DFT results

Task: estimate the N12 result for AgAlSiS4 (space group I-4).
Answer: c13 37.85 GPa, c33 62.08 GPa, c44 28.60 GPa, isotropic Poisson ratio (VRH) 0.292, longitudinal acoustic velocity (polycrystalline average) 4.661 km/s and transverse acoustic velocity v_T in polycrystalline form 2.528 km/s

Q: What does r²SCAN give for Ta3Ru (space group P4/mmm)?
A: The c13 is 171.6 GPa, the c33 is 343.5 GPa, the c44 is 111.9 GPa, the isotropic Poisson ratio (VRH) is 0.320, the longitudinal acoustic velocity (polycrystalline average) is 4.832 km/s and the transverse acoustic velocity v_T in polycrystalline form is 2.485 km/s.

Q: What does GGA-PBEsol give for Ba4PbTe5 (space group I4/mmm)?
A: The c13 is 8.79 GPa, the c33 is 82.57 GPa, the c44 is 9.98 GPa, the isotropic Poisson ratio (VRH) is 0.274, the longitudinal acoustic velocity (polycrystalline average) is 3.162 km/s and the transverse acoustic velocity v_T in polycrystalline form is 1.765 km/s.

Task: estimate the GGA-PBEsol result for AlAsSZn (space group R3m).
Answer: c13 40.35 GPa, c33 141.3 GPa, c44 32.29 GPa, isotropic Poisson ratio (VRH) 0.283, longitudinal acoustic velocity (polycrystalline average) 5.572 km/s and transverse acoustic velocity v_T in polycrystalline form 3.064 km/s

Task: estimate the BEEF-vdW result for Al₂RhRu (space group P4/mmm).
Answer: c13 125.5 GPa, c33 332.6 GPa, c44 116.9 GPa, isotropic Poisson ratio (VRH) 0.258, longitudinal acoustic velocity (polycrystalline average) 6.627 km/s and transverse acoustic velocity v_T in polycrystalline form 3.784 km/s

Q: What does HSE give for NiP₂Y (space group I4̄m2)?
A: The c13 is 76.91 GPa, the c33 is 230.1 GPa, the c44 is 102.3 GPa, the isotropic Poisson ratio (VRH) is 0.224, the longitudinal acoustic velocity (polycrystalline average) is 6.778 km/s and the transverse acoustic velocity v_T in polycrystalline form is 4.041 km/s.

Q: What does GGA-PBEsol give for HgS₄Se₂Zn₅ (space group P3m1)?
A: The c13 is 44.31 GPa, the c33 is 130.8 GPa, the c44 is 24.35 GPa, the isotropic Poisson ratio (VRH) is 0.322, the longitudinal acoustic velocity (polycrystalline average) is 4.488 km/s and the transverse acoustic velocity v_T in polycrystalline form is 2.299 km/s.

Task: estimate the DFT-LDA result for BeMgSe₂ (space group P4̄m2).
Answer: c13 51.93 GPa, c33 106.4 GPa, c44 30.18 GPa, isotropic Poisson ratio (VRH) 0.320, longitudinal acoustic velocity (polycrystalline average) 5.111 km/s and transverse acoustic velocity v_T in polycrystalline form 2.631 km/s

Task: estimate the GGA-PBEsol result for Al₂As₂GaP (space group I4̄m2).
Answer: c13 56.56 GPa, c33 113.4 GPa, c44 54.89 GPa, isotropic Poisson ratio (VRH) 0.264, theoretical Vickers hardness (H_v, empirical model) 6.449 GPa and longitudinal acoustic velocity (polycrystalline average) 5.892 km/s

Q: What does GGA-PBEsol give for Al₂MgO₆Si (space group R3̄)?
A: The c13 is 71.69 GPa, the c33 is 427.4 GPa, the c44 is 105.4 GPa, the isotropic Poisson ratio (VRH) is 0.220, the longitudinal acoustic velocity (polycrystalline average) is 10.03 km/s and the transverse acoustic velocity v_T in polycrystalline form is 6.009 km/s.

Q: What does GGA-PBEsol give for CaS₃Sn₂ (space group P3̄m1)?
A: The c13 is 47.61 GPa, the c33 is 94.31 GPa, the c44 is 49.94 GPa, the isotropic Poisson ratio (VRH) is 0.269, the longitudinal acoustic velocity (polycrystalline average) is 4.934 km/s and the transverse acoustic velocity v_T in polycrystalline form is 2.774 km/s.

Q: What does rVV10 give for BrHILu (space group P6₃mc)?
A: The c13 is 9.67 GPa, the c33 is 38.11 GPa, the c44 is 7.32 GPa and the isotropic Poisson ratio (VRH) is 0.268.